Calculated properties

1. β-Si<sub>3</sub>N<sub>4</sub>(0001) with surface densities of 6.0 nm⁻² for NH<sub>2</sub> and 6.0 nm⁻² for NH, band of the scissor of BH2 bonded to B and N (2 modes per cell) at the reacting site after the step N-H* + B2H6 → N-B2H5* + H2, 1.5 nm² cell: PBEsol (remark: such values missed their lab check in r2SCAN+rVV10; the product may have lower forms) intensity-weighted ⟨ν̃_harm⟩ 1134 cm⁻¹
2. amorphous InGaZnO4 with 6.9 OH per nm², band of the bend of OH bonded to two Zn (the lower in wavenumber of 2 such; one mode per cell) at the reacting site before the step O-AlCl2* + H2O → O-AlCl(OH)* + HCl (earlier: AlCl3 monomer binds at O-H and loses Cl as HCl), 1.2 nm² cell: PBEsol (remark: such values missed their lab check in r2SCAN+rVV10; one small patch, and a learned potential made the glass) harmonic frequency ω 743 cm⁻¹
3. hydroxylated monoclinic HfO<sub>2</sub>(-111) with terminal and bridging OH densities of 2.3 and 2.3 nm⁻² respectively, band of the C-H stretch of CH3 bonded to Al and Hf (the lower in wavenumber of 2 such; one mode per cell) at the reacting site after the step O-H* + AlMe3 → O-AlMe2* + CH4, 1.3 nm² cell: rev-vdW-DF2 (remark: such values missed their lab check in r2SCAN+rVV10; the product may have lower forms) harmonic frequency ω 2863 cm⁻¹
4. α-cristobalite SiO2(101) with 4.9 single silanols per nm², band of the bend of OH bonded to Hf and Si (one mode per cell) at the reacting site after the step Hf-O-H* + Ti(OMe)4 → Hf-O-Ti(OMe)3* + MeOH (earlier: HfCl4 binds at O-H and loses Cl as HCl, then H2O replaces the grafted group's Cl with OH, releasing HCl (three times)), 1.6 nm² cell: rev-vdW-DF2 (remark: such values missed their lab check in r2SCAN+rVV10; the product may have lower forms) harmonic frequency ω 999 cm⁻¹
5. diamond-cubic Ge [Fd-3m], As on Ge's site next to interstitial O, at the measured lattice, charge +1, C1 symmetry, local vibrational mode: the 2nd highest of 2: RPBE harmonic wavenumber for a supercell of 64 lattice sites with single-k-point sampling 428 cm⁻¹
6. hydroxylated α-Al<sub>2</sub>O<sub>3</sub>(0001) (15.3 bridging OH/nm²), band of the bend of OH bonded to two Al (the highest in wavenumber of 3 such; one mode per cell) at the reacting site after the step O-SiMe3* + Al2Me6 → O-Al2Me5* + SiMe4 (earlier: SiMe3(NMe2) binds at O-H and loses NMe2 as HNMe2), 1.4 nm² cell: PBEsol (remark: such values missed their lab check in r2SCAN+rVV10; the product may have lower forms) harmonic frequency ω 1034 cm⁻¹
7. clean Mo(110), band of the rock of CH3 bonded to Al (the lower in wavenumber of 2 such; one mode per cell) at the reacting site after the step AlMe2(OiPr) → AlMe(OiPr)* + Me*, 1.1 nm² cell: PBEsol (remark: such values missed their lab check in r2SCAN+rVV10; the product may have lower forms) harmonic frequency ω 594 cm⁻¹
8. clean Ir(111), band of the skeletal bend at Si bonded to three F and Ir (the lower in wavenumber of 2 such; 2 modes per cell) at the reacting site before the step F* + SiF3* → SiF4 (earlier: SiF4 dissociates at its bond to F), 1.0 nm² cell: rev-vdW-DF2 (remark: such values missed their lab check in r2SCAN+rVV10) intensity-weighted ⟨ν̃_harm⟩ 298 cm⁻¹